Simulation summary

We ran r2SCAN+DMFT at 600 K with a fixed double counting, paramagnetic on NbFeSi (Pnma, No. 62) (double counting: fixed, kelvin: 600) and found that its DMFT bandgap E$_{g}$ in the PM phase is 0.0 eV.
When Li$_{2}$NiN (P$\bar{3}$m1, No. 164) (double counting: fixed, bands: r2scan, kelvin: 600) is calculated with r2SCAN+DMFT at 600 K with a fixed double counting, paramagnetic, the DMFT bandgap E$_{g}$ in the PM phase is 0.0 eV, the largest PM-state long-lived site magnetic moment along one axis calculated with DMFT is 0.21 μB and the largest DMFT instantaneous local moment m$_{inst}$ along the spin quantisation axis is 1.07 μB.
We ran PBEsol+DMFT at 600 K with a fixed double counting, paramagnetic on Mn$_{2}$CN (P$\bar{4}$m2, No. 115) (double counting: fixed, bands: pbesol, kelvin: 600) and found that its DMFT bandgap E$_{g}$ in the PM phase is 0.0 eV, its DFT+DMFT mass enhancement factor is 4.07, its electronic specific heat coefficient γ per formula unit from dynamical mean-field theory is 84.0 mJ/(mol K²), its largest PM-state long-lived site magnetic moment along one axis calculated with DMFT is 1.64 μB and its largest DMFT instantaneous local moment m$_{inst}$ along the spin quantisation axis is 2.47 μB.
We ran PBEsol+DMFT at 600 K with a fixed double counting, paramagnetic on Co$_{2}$NiIr$_{3}$ (P$\bar{6}$2m, No. 189) (double counting: fixed, bands: pbesol, kelvin: 600) and found that its DMFT bandgap E$_{g}$ in the PM phase is 0.0 eV, its DFT+DMFT mass enhancement factor is 1.76, its electronic specific heat coefficient γ per formula unit from dynamical mean-field theory is 36.2 mJ/(mol K²), its largest PM-state long-lived site magnetic moment along one axis calculated with DMFT is 0.80 μB and its largest DMFT instantaneous local moment m$_{inst}$ along the spin quantisation axis is 1.67 μB.
We ran PBEsol+DMFT at 600 K with a fixed double counting, paramagnetic on YCoGa (Pnma, No. 62) (double counting: fixed, bands: pbesol, kelvin: 600) and found that its DMFT bandgap E$_{g}$ in the PM phase is 0.0 eV, its DFT+DMFT mass enhancement factor is 1.32, its electronic specific heat coefficient γ per formula unit from dynamical mean-field theory is 8.2 mJ/(mol K²), its largest PM-state long-lived site magnetic moment along one axis calculated with DMFT is 0.27 μB and its largest DMFT instantaneous local moment m$_{inst}$ along the spin quantisation axis is 1.47 μB.
When Mn$_{3}$C (P6$_{3}$22, No. 182) (double counting: fixed, bands: r2scan, kelvin: 600) is calculated with r2SCAN+DMFT at 600 K with a fixed double counting, paramagnetic, the DMFT bandgap E$_{g}$ in the PM phase is 0.0 eV, the long-lived local magnetic moment (DMFT) is 2.24 μB and the largest DMFT instantaneous local moment m$_{inst}$ along the spin quantisation axis is 2.87 μB.
When Li$_{8}$RhS$_{6}$ (R$\bar{3}$, No. 148) (double counting: fixed, bands: r2scan, kelvin: 600) is calculated with r2SCAN+DMFT at 600 K with a fixed double counting, paramagnetic, the DMFT bandgap E$_{g}$ in the PM phase is 0.0 eV, the DFT+DMFT mass enhancement factor is 1.10, the electronic specific heat coefficient γ per formula unit from dynamical mean-field theory is 23.9 mJ/(mol K²), the largest PM-state long-lived site magnetic moment along one axis calculated with DMFT is 0.21 μB and the largest DMFT instantaneous local moment m$_{inst}$ along the spin quantisation axis is 1.21 μB.
When Ti$_{5}$NbC$_{5}$ (C2/m, No. 12) is calculated with r2SCAN+DMFT at 600 K with a fixed double counting, paramagnetic, the DMFT bandgap E$_{g}$ in the PM phase is 0.0 eV, the DFT+DMFT mass enhancement factor is 1.12, the electronic specific heat coefficient γ per formula unit from dynamical mean-field theory is 9.3 mJ/(mol K²), the largest DMFT instantaneous local moment m$_{inst}$ along the spin quantisation axis is 1.64 μB and the largest PM-state long-lived site magnetic moment along one axis calculated with DMFT is 0.10 μB.